* Al(N(CH3)2)3 adsorbed on Al/Ni-terminated NiAl(110) precovered with 3.0 (Cp) per nm², 1.64 nm² cell: rev-vdW-DF2 longest Al-N bond length within the adsorbate 1.81 Å, C-N bond length within the adsorbate 1.45 Å